compound & symmetry & case & theory & cubic anharmonic force as a percentage of the harmonic force at classical thermal displacements & 100 × τ$_{4ph}$⁻¹/τ$_{total}$⁻¹ for heat-carrying modes & off-diagonal contribution to lattice thermal conductivity in percent \\
\hline
BaLa2Sc2O7 & P42/mnm & at 600 K & r²SCAN & 19 & 10 & 42 \\
barium manganese ruthenium oxide (Ba$_{3}$MnRu$_{2}$O$_{9}$) & #164 & T = 600 K & r2SCAN+U & 24 & 13 & 22 \\
Cu$_{2}$BeGeS$_{4}$ & #121 & T = 600 K & r²SCAN & 26 & 21 & 6 \\
La2TiO5 & Pnma & at 300 K & r²SCAN & 14 & 13 & 20 \\